The (10-11) surface of Ca4Ga2Al (R-3m) (13.1 Å film) was studied in v2-sregTM, where its calculated bandgap energy equals 0.00 eV.
Within r²SCAN, Y2Pd6PS7 (I222) (middle pair) (remark: doubtful) is found to have a defect pairing energy (negative when pairing is favourable) of 0.102 eV.